Computed values

formula & case & method & remark & result \\
\hline
a-InGaO (In:Ga = 1:2) & O atom (neighbours Ga at 1.82 Å (which has 4 O), Ga at 1.93 Å (5 O), Ga at 2.01 Å (5 O)), defect-free, melt-quenched sample 5, broadened by 1 eV, energy scale aligned to the experimental peak of ZnO & r2SCAN with half a core hole & such values missed their lab check; a learned potential made the glass & O K-edge absorption onset at a cross section of 0.25 Mb 532.74 eV; E_centroid (O K-edge XAS, 528–548 eV) 539.27 eV; oxygen K-edge absorption peak energy (1st of 2 peaks) 534.7 eV; E_peak (O K-edge XAS, 2nd of 2 peaks) 541.3 eV \\
a-InGaZnO4 (cooling rate 3 K/ps) & O atom (neighbours Ga at 1.81 Å (which has 4 O), Ga at 1.94 Å (5 O), In at 2.29 Å (6 O), In at 2.29 Å (6 O)), defect-free, melt-quenched sample 8, broadened by 1 eV, energy scale aligned to the experimental peak of ZnO & LAK with a full core hole on r2SCAN geometries & such values missed their lab check; a learned potential made the glass & O K-edge absorption onset at a cross section of 0.25 Mb 532.57 eV; E_centroid (O K-edge XAS, 528–548 eV) 538.96 eV; oxygen K-edge absorption peak energy (1st of 2 peaks) 535.5 eV; E_peak (O K-edge XAS, 2nd of 2 peaks) 537.8 eV \\
amorphous InGaZnO_x (In/Ga/Zn molar ratio 3/2/1) & O atom (neighbours In at 2.10 Å (which has 6 O), Ga at 2.13 Å (5 O), In at 2.17 Å (6 O), In at 2.18 Å (5 O)), defect-free, melt-quenched sample 3, broadened by 1 eV, energy scale aligned to the experimental peak of ZnO & LAK with a full core hole on r2SCAN geometries & such values missed their lab check; a learned potential made the glass & O K-edge absorption onset at a cross section of 0.25 Mb 531.77 eV; E_centroid (O K-edge XAS, 528–548 eV) 538.20 eV; oxygen K-edge absorption peak energy (1st of 3 peaks) 533.5 eV; E_peak (O K-edge XAS, 2nd of 3 peaks) 538.3 eV; position of the 3rd of 3 oxygen K-edge X-ray absorption peaks 540.3 eV \\
amorphous InGaZnO_x (In/Ga/Zn molar ratio 2/1/1) & O atom (neighbours Ga at 1.82 Å (which has 4 O), Zn at 1.99 Å (4 O), In at 2.09 Å (5 O); 2.85 Å from the defect) at an O vacancy (charge +2; the missing O was bonded to 2 In and 1 Ga; nearest metals In at 2.2 Å, Ga at 2.9 Å, Zn at 3.2 Å, In at 3.4 Å and Ga at 3.8 Å), 1 eV smearing, energy calibration from the experimental ZnO peak position & r2SCAN with half a core hole & such values missed their lab check; a learned potential made the glass & O K-edge absorption onset at a cross section of 0.25 Mb 531.13 eV; E_centroid (O K-edge XAS, 528–548 eV) 538.73 eV; oxygen K-edge absorption peak energy (1st of 3 peaks) 535.8 eV; E_peak (O K-edge XAS, 2nd of 3 peaks) 538.2 eV; position of the 3rd of 3 oxygen K-edge X-ray absorption peaks 541.6 eV \\